{"compound": "In4Se3S", "space_group": "P2/m", "system": "sheet, 1 layer", "method": "r2SCAN+D3(BJ)", "remark": "doubtful", "electron affinity [eV]": 4.3}
{"compound": "monoclinic Hg₃HfS₂Cl₆", "space_group": "P2₁/c, monoclinic", "system": "Br-for-Cl substitution (site 2 of 3), sublattice concentration 1/24", "method": "PBEsol", "lattice constant a [Å]": 6.894, "lattice constant b [Å]": 7.477, "lattice constant c [Å]": 12.93, "mean distance from the doped site to its nearest neighbour [Å]": 2.628, "change in volume per atom [%]": 0.452}
{"compound": "trigonal ordered Cd₀.₂₅Hg₀.₅Zn₀.₂₅S (112̄0) surface", "space_group": "P3m1, trigonal", "system": "thickness t = 4.0 Å", "method": "HSE06", "surface energy [J/m²]": 0.2}
{"compound": "hexagonal Ba₃MnN₃ (barium manganese nitride)", "space_group": "P6₃/m, hexagonal", "system": "(0001) facet, thickness t = 10.9 Å", "method": "HSE06", "density of states within about 0.2 eV of the Fermi level [states/eV per atom]": 0.189, "spin polarisation near the Fermi level [%]": 91.06, "largest spin moment on one atom [μB]": 1.814}